DFT results

With r²SCAN with semicore states, we obtain for an In atom (bonded to 5 O at 2.08 to 2.19 Å) in amorphous InGaZnO4 (cooled at 3 K/ps) (defect-free, quenched sample 2) (remark: such values missed their lab check, which had only other elements; a learned potential made the glass) a quadrupole coupling C_Q of ¹¹⁵In of -151 MHz.